DFT results

1. YFe9Al2 in P4/mbm: r2SCAN meta-GGA magnetization M 0.00 Bohr magnetons per atom